Simulation summary

NbMo2 (Fmmm) by SevenNet-0 (machine-learned potential) → E_f -0.14 eV atom⁻¹
Cd2PCl, (11-20) film, about 9 Å thick (on the ordered crystal's own axes) by PBE → IP 5.31 eV